First-principles data

[WC] (111)-oriented cubic Sn2Au surface (#225), 15.4 Å thick film (remark: doubtful): density of states within about 0.2 eV of the Fermi level = 0.549 states/eV per atom
[DFT-LDA] rhombohedral CdPbTe2 (#160), 2D form, thickness of 2 layers: calculated smallest direct gap = 0.796 eV
[r2SCAN meta-GGA] (100)-oriented tetragonal Zr4CP4 surface (#139), 4.6 Å thick film: electron affinity = 3.63 eV
[DFT-LDA] hexagonal PtSTe (#186), 2D form, thickness of 5 layers: density of states within about 0.2 eV of the Fermi level = 0.528 states/eV per atom
[HSE06+D3(BJ)-ATM] monoclinic BiSb3SeTe5 (#8), neutral tellurium vacancy defect (site 4 of 5), supercell of 30 atoms: calculated widest gap near the Fermi level = 0.337 eV, calculated gap between filled and empty levels = 0.337 eV
[PBE0@PBE] rhombohedral GaInSSe (#160), 2D form, layer count 1 (remark: doubtful): ionization energy = 7.18 eV
[GGA-PBEsol] monoclinic Li4PH (#15), carbon substituting for phosphorus, 1 out of 4: lattice constant a = 7.666 Å, lattice constant b = 11.57 Å, lattice constant c = 5.538 Å, mean distance from the doped site to its 8 nearest neighbours = 2.221 Å, change in volume per atom = -8.467 %
[GGA-PBE] monoclinic Cd4CaBaSb4 (#10): lattice constant a = 7.916 Å, lattice constant b = 4.807 Å, lattice constant c = 8.271 Å, β of the conventional cell = 90.24 °